Calculated properties

DFT (r2SCAN) gives AgGaCl3Br in P1 (+1% uniaxial strain along [100]) (remark: without LO-TO splitting) a highest phonon wavenumber at q = 0 (without LO–TO splitting) of 360 1/cm.